DFT results

compound; space group; method; result
ZrRh₇; Fm-3m, no. 225; r²SCAN; "absorption of a small sphere in water (400 to 700 nm) 11 μm²/μm³; absorption of a small sphere in water (700 to 1350 nm) 1.9 μm²/μm³"
Ni₈Al₂Si; C2/m, no. 12; r²SCAN; "states at the Fermi level per eV per atom of its element (Ni 3d) 0.86; states at the Fermi level per eV per atom of its element (Al 3p) 0.26; states at the Fermi level per eV per atom of its element (Si 3p) 0.28"
Ni₉GaB₈; Cmcm, no. 63; r²SCAN; "plasma frequency 1.94 eV; rms Fermi velocity 1.59 ×10⁵ m/s; resistivity times mean free path 22.6 ×10⁻¹⁶ Ω m²; lowest plasma frequency 1.83 eV; highest plasma frequency 2.01 eV; resistivity times mean free path along best axis 21.5 ×10⁻¹⁶ Ω m²"
CsNiO₂; C2/m, no. 12; r2SCAN+U; "energy above hull 4 meV/atom; density 4.24 g/cm³"
CoFeBr₆; C2/m, no. 12; r2SCAN+U+rVV10; "mean Bader charge (Co) 1.20 e; mean Bader charge (Fe) 1.47 e; mean Bader charge (Br) -0.44 e"
Rb₂NaLuI₆; Fm-3m, no. 225; r2SCAN+rVV10; highest NQR line (I) 76.2 MHz
ScSnF7; P21; r²SCAN; "electron mass (along b) 1.0 m_e; electron mass (at 15° from c) 1.1 m_e; electron mass (at 15° from the normal to the bc plane) 1.6 m_e"
C₆H₁₈CoHgN₄Sb₂Se₅; P-1, no. 2; r2SCAN+rVV10; "mean Bader basin volume (N) 11.7 Å³; mean Bader basin volume (H) 5.4 Å³; mean Bader basin volume (Hg) 25.5 Å³; mean Bader basin volume (Co) 12.0 Å³; mean Bader basin volume (Sb) 27.2 Å³; mean Bader basin volume (C) 7.6 Å³"
La2Mn2O7; Fd-3m; r2SCAN with spin–orbit coupling; orbital moments (spins along a, Mn) -0.018 μB
Ca₄Y₃ScSe₈; R-3m, no. 166; r²SCAN; volume 24 Å³/atom
Pt₂Zn₃; C2/m, no. 12; r²SCAN; "mean Bader basin volume (Pt) 19.1 Å³; mean Bader basin volume (Zn) 11.1 Å³"
HgScNpO₆; P312, no. 149; r2SCAN with spin–orbit coupling; "valence spin splitting 480 meV; conduction spin splitting 48 meV"
MnInZrF7; Cmcm; HSE06; sizes of the largest moments within atomic spheres (Mn) 4.30 μB
K4Ce3PuS8; R-3m; r2SCAN+rVV10; "electrons per atom (filled shells, K 3p) 6.0; band centre from the valence band top (filled shells, K 3p) -14.52 eV; electrons per atom (filled shells, Ce 5d) 1.7; electrons per atom (filled shells, Ce 4f) 1.2; band centre from the valence band top (filled shells, Ce 4f) -0.31 eV; electrons per atom (filled shells, Pu 6d) 2.0"
SrAgAuGa2; Imm2; r²SCAN; "colour CIELAB (L*) 85; colour CIELAB (a*) -1; colour CIELAB (b*) 1; colour CIELAB (C*) 2"
KAgPuBr₆; P-31c, no. 163; r2SCAN+U; "band centre from the valence band top (filled shells, Pu 5f) -2.41 eV; electrons per atom (filled shells, Br 4p) 5.4; band centre from the valence band top (filled shells, Br 4p) -1.97 eV"